Computed values

Formula & System & Functional & Remark & Result \\
\hline
clean (-111)-oriented monoclinic HfO$_{2}$ surface & surface O atom (bonded to 2 Hf, and to B of the adsorbate; level with the adsorbate-free surface's top heavy atom) beside intact adsorbed BCl3, adsorbed at a surface density of 0.76 × 10¹⁴ per cm² & r²SCAN on r²SCAN+rVV10 geometries & - & Bader charge of O (ground state) -1.49 e; Bader charge of O (with the core hole, counting its charge) -0.89 e \\
amorphous SiO$_{2}$ bearing 4.1 OH groups per square nanometer & surface O atom (bonded to Si, and to Ga of the adsorbate; 0.6 Å below the adsorbate-free surface's top heavy atom; one of 2 alike) beside the adsorbed product of the step O-H* + (O)2GaEt* → (O)3Ga* + C2H6 (earlier: GaEt3 binds at O-H and loses Et as C2H6, then the grafted group loses Et as C2H6 to another O-H), adsorbed at a surface density of 0.69 × 10¹⁴ per cm² & r²SCAN on r²SCAN+rVV10 geometries & one small patch, and a learned potential made the glass; the surface is metastable, as it has a lower form; the product may have lower forms & Bader charge of O (ground state) -1.42 e; Bader charge of O (with the core hole, counting its charge) -0.80 e; range of the initial-state O 1s shifts over the like atoms (highest less lowest) 0.06 eV \\